| Crystal | Case | Method | Remark | Initial-state contribution to the O 1s binding energy shift from the average over O atoms in the defect-free film [eV] | O 1s BE shift (initial state only, same atom, defective minus pristine) [eV] |
|---|---|---|---|---|---|
| amorphous In-Ga-Zn-O (In:Ga:Zn = 2:3:1) | O atom (bonded to 2 In and 1 Zn; 2.91 Å from the defect) at an O vacancy (charge 0; the missing O was bonded to 3 In; nearest metals In at 1.4 Å, In at 2.1 Å, In at 2.2 Å, Ga at 3.1 Å and Zn at 3.3 Å) | DFT-r2SCAN | not checked against measurements; a learned potential made the glass; with the core hole its sign may differ | -0.62 | -0.20 |